Formula & Space group & Case & Functional & Electronic DOS in a window of about ±0.2 eV centered on the Fermi energy [states/eV per atom] & Energy difference ΔE with respect to the unstrained lattice [meV atom⁻¹] & σ (uniaxial, tension positive) [GPa] \\
\hline
WV₂CrN₄ & P6̄m2 & [0001] axis strained uniaxially by +3% & PBEsol & 0.541 & 18.66 & 23.09 \\